Simulation summary

| compound | symmetry | case | method | remark | specific surface energy [J m⁻²] |
|---|---|---|---|---|---|
| ZnHgBeS$_3$ (100) surface | Imm2 | 5.6 Å film | DFT-HSE06 | - | 0.4 |
| Ir$_8$Nb (110) surface | I4/mmm | 11.6 Å film | DFT (LDA) | doubtful: it includes the strain energy of another functional's geometry | 3.3 |
| Heusler InPd$_2$Sc (110) surface | Fm$\bar{3}$m | 6.9 Å film | DFT-PBEsol | - | 1.3 |
| AuCuRb$_2$Cl$_2$Br$_4$ (100) surface | I4/mmm | 11.1 Å film | DFT-PBEsol | - | 0.1 |